Simulation summary

CuCo2AlO4 (C2/m), +1.5% biaxial strain in the (001) plane | PBEsol | computed E_g 0.00 eV
InGaAlN3 (Imm2) | GW (G0W0 from PBE) | computed E_g 1.92 eV
HfO6Pb2Ru (I4/m) | RPBE | computed E_g 0.00 eV
ZnSiPAs (R3m), -3% biaxial strain in the (0001) plane | vdW-DF-cx | computed E_g 0.00 eV